According to HSE06, GePt3Si2Ti2Zr (space group Cm, monoclinic) has a formation energy per atom of -1.1 eV/atom.